First-principles data

[HSE06 on r2SCAN geometries] amorphous Ga2O3, O atom (bonded to 3 Ga; 4.00 Å from the defect) (the higher in coupling of 2 such) at interstitial H (charge -1; as a hydroxyl; nearest metals Ga at 2.4 Å, Ga at 2.6 Å, Ga at 3.0 Å, Ga at 3.4 Å and Ga at 3.4 Å) (remark: such values missed their lab check; a learned potential made the glass; metals trap two of the electrons; includes a lasting rearrangement of the glass): quadrupole coupling C_Q of ¹⁷O = 6.36 MHz
[LAK on r2SCAN geometries] a-In–Ga–Zn–O with cation ratio In:Ga:Zn = 1:4:1, O atom (bonded to 1 In and 2 Ga; 3.22 Å from the defect) at interstitial H (charge -1; as H on metal; nearest metals Ga at 1.7 Å, Ga at 1.8 Å, Ga at 2.6 Å, Zn at 2.7 Å and In at 3.1 Å) (remark: such values missed their lab check; a learned potential made the glass; usually not the lowest form at this charge): quadrupole coupling C_Q of ¹⁷O = 5.36 MHz